Computed values

compound, symmetry, case, functional, remark, ionization potential (IP) [eV]
LaInO₃ (lanthanum indate), P2₁/m, "(010) slab, 4.1 Å thick", PBEsol, -, 5.47
Ag3BrI2, Imm2, "(010) surface, 13.5 Å film", r²SCAN, -, 6.14
AlCl₃ (aluminum chloride), -, two-dimensional structure, r²SCAN+rVV10, -, 8.28
AgBSe₂, -, "B-site Ge in a sheet, 1/8 substitution", r²SCAN, doubtful, 5.29
TlK₂Br₃ (001) surface, Immm, 7.0 Å thick, LDA, -, 5.10
RbScO2, -, "(110) film, about 10 Å thick (on the ordered crystal's own axes), with Cs for the outermost Rb", HISS, -, 5.41
CdFrI₃ (001) surface, C2/m, 18.2 Å thick, HSE06, -, 6.61
ScTeI, P3m1, "two-dimensional structure, 4-layer stack", r²SCAN+rVV10, doubtful, 3.65